Computed values

1. 3C-SiC (F-43m), Ni on C's site, charge +2, Ni relaxed off the site, like an interstitial beside a vacancy, no free-carrier scattering, 1e20 defects/cm³, 300 K, relaxation-time approximation: PBEsol (partly with r2SCAN force constants) + T-matrix and Boltzmann transport (remark: the same calculation in r2SCAN missed its lab check on dopants that give free carriers; the defect's scattering is probably a little low; may not be converged in the phonon mesh; from a small supercell, whose images affect the defect strongly) phonon frequency at 50% cumulative lattice thermal conductivity 1.8 THz, mean free path below which phonons carry 50% of the heat 2700 nm